Calculations on antisite phosphorus on the indium sublattice (PIn) in zinc-blende InP with DD-RSH-CAM yield a transition level above valence band (+2/+1) of 0.97 eV, a transition level below conduction band (+2/+1) of 0.48 eV, a transition level above valence band (+1/0) of 1.20 eV and a transition level below conduction band (+1/0) of 0.26 eV.